Calculated properties

R-phase NiTi [P-3], +1% [0001] uniaxial strain
functional: r2SCAN meta-GGA
mean transverse normal strain: -0.378 %